First-principles data

Formula; Space group; Case; Method; Density of states within about 0.4 eV of the Fermi level [states/eV per atom]; Net spin moment of the cell [μB]; Largest spin moment on one atom [μB]; Largest orbital moment on one atom, in size [μB]
tetragonal MnIr₃Al₂ intermetallic; P4/mmm, no. 123; Vac(Mn)⁰ center, supercell size: 24 atoms; optB86b-vdW+SOC; 0.462; 3.293; 3.269; 0.088